| Formula | Symmetry | Theory | K<sub>0</sub> [GPa] |
|---|---|---|---|
| Al<sub>39</sub>AsP<sub>40</sub> | Cm | r2SCAN meta-GGA | 88 |
| Ca<sub>2</sub>AuC<sub>8</sub> | C2/m | r2SCAN meta-GGA | 100 |
| Cs<sub>5</sub>Y<sub>6</sub>CuSe<sub>6</sub>S<sub>6</sub> | P321 | r²SCAN+rVV10 | 33 |
| Sc<sub>2</sub>MoAl<sub>3</sub> | R-3m | r2SCAN meta-GGA | 113 |
| Hf<sub>5</sub>Sn<sub>3</sub> | P6<sub>3</sub>/mcm | r2SCAN meta-GGA | 122 |
| TaRu2Zn | Fm-3m | r2SCAN meta-GGA | 247 |
| Ga3CrO6 | P21/m | r²SCAN+U | 184 |
| Ca<sub>2</sub>Tl<sub>3</sub>InN | R3m | r2SCAN meta-GGA | 42 |
| Li<sub>2</sub>SrO<sub>2</sub> | P-3m1 | r²SCAN+rVV10 | 86 |
| LaNi<sub>4</sub>B | P6/mmm | r2SCAN meta-GGA | 154 |
| Ba<sub>5</sub>Cr<sub>2</sub>O<sub>7</sub> | Immm | r2SCAN meta-GGA | 90 |
| Ta<sub>18</sub>As<sub>5</sub>Se<sub>4</sub> | P4/nmm | r²SCAN+rVV10 | 98 |
| CaHf<sub>12</sub>PbGe<sub>4</sub>C<sub>6</sub> | P-6 | r2SCAN meta-GGA | 137 |
| NdIr2 | Fd-3m | r2SCAN meta-GGA | 200 |
| Sc<sub>4</sub>HfSiO<sub>4</sub>(AsO<sub>4</sub>)<sub>4</sub> | Imma | r2SCAN meta-GGA | 175 |
| Ba3Y4O9 | R32 | r2SCAN meta-GGA | 109 |